DFT results

formula, symmetry, system, method, result
Ba₄MnGa₂S₆F₄, "Cmce, #64", at a temperature of 300 K, r2SCAN meta-GGA, "κL,a 1.5 W/m·K; b-direction phonon thermal conductivity kph 2.1 W/m·K; c-axis phonon thermal conductivity kph 1.6 W/m·K"
Mn5Si3-type Zr5Si3, P63/mcm, -, r2SCAN meta-GGA, "plasma energy ħω_p 2.8 eV; vF,rms 0.41 ×10⁶ m/s; density of states at the Fermi level for both spins 0.35 per eV per atom; λ 0.26; electron-phonon coupling parameter for transport 0.27; median phonon energy weighted by α_tr²F(ω)/ω 19 meV"
Li₆CuB₄O₁₀, "P-1, #2", -, r²SCAN and HSE06, highest longitudinal-optic (LO) polar mode frequency 1559 cm^-1
CrSiF₆, "P-1, #2", -, r²SCAN+U, mass-specific isochoric heat capacity at 298 K 0.774 kJ/(kg K)